Calculated properties

tetragonal BiLi₆Sb [#123]
functional: HSE
remark: doubtful: it includes the strain energy of another functional's geometry
formation energy referenced to the Fm3̄m phases of Li₃Sb and Li₃Bi: 1.287 meV atom⁻¹